Fe₂CoRh (P4/mmm, No. 123) was studied in r²SCAN, where its density equals 9.14 g/cm³, its energy above competing phases equals 13 meV/atom, its cohesive energy equals 5.09 eV/atom and its states at Fermi level equals 0.58 per eV per atom.